Simulation summary

Within r²SCAN, Ca2Co3Ir2B4 in #69 is found to have a R(450 nm) of 45 %, a R(550 nm) of 51 %, a R(633 nm) of 54 % and a R(650 nm) of 54 %.